magnesium oxide (MgO), pair made of a scandium dopant on a magnesium site and a magnesium-site vacancy, net charge +2, spin state S = 3/2, defect symmetry ~C2v by r²SCAN on HSE06 geometries => spin population summed over all Mg atoms -0.07 electrons, spin population summed over all O atoms 3.07 electrons, spin population summed over all Sc atoms 0.00 electrons